First-principles data

Crystal & Space group & Case & Functional & Remark & Result & experiment \\
\hline
CsRb$_2$Bi$_3$Te$_2$SSe$_3$ & Cm & - & PBEsol & doubtful & static k value 32.5 & - \\
Pd2Ni4Zn5Cd & I4/mmm & - & r²SCAN+rVV10 & - & computed band gap 0.00 eV & - \\
RbLiCdTe$_2$ & I-4m2 & - & LDA & - & computed band gap 1.39 eV & - \\
KHg2AlS4 & I222 & - & r²SCAN+D3(BJ)+SOC & - & atomic volume 25.2 Å^3/atom & - \\
CsRb$_2$YI$_6$ & R3 & - & HSE06 & doubtful & m$_e$* 3.09 m0 & - \\
NiZn$_2$Si & I4/mmm & on the lattice of NiCu2Si & r²SCAN+rVV10 & - & magnetic moment per atom 0.00 Bohr magnetons per atom & - \\
Li$_3$AgCl$_4$ & R3m & - & PBEsol & - & m$_e$* 0.60 m0 & - \\
BaSrCu2Ga2 & P-3m1 & on the lattice of BaSrPd2Ga2 & r2SCAN & - & phonon resistivity ρ$_{ph}$ perpendicular to c at T = 300 K 31.84 μΩ-cm; 300 K lattice-scattering resistivity along c 77.18 μΩ-cm; electron-phonon coupling strength λ 0.651; electron mean free path at 300 K 3.734 nm & - \\
SrCa3S4 & P4/mmm & +1.5% uniaxial strain along [110] & r2SCAN & - & lowest optical phonon frequency at Γ (imaginary shown as negative) 74.50 cm-1; mean clamped-ion dielectric constant 4.483; n$_∞$ (orientational average) 2.117 & - \\
Al$_2$S$_3$ (dialuminum trisulfide) & R-3 & - & HSE06 & - & computed lowest direct band-gap energy E$_{dir}$ 3.390 eV & Al2S3 (P61): band gap 4.1 eV \\
KLiHgTe$_2$ & I-4m2 & - & N12-SX & - & computed lowest direct band-gap energy E$_{dir}$ 1.360 eV & - \\
HfPdAgGa & F-43m & - & r2SCAN & - & atomic volume 16.8 Å^3/atom & - \\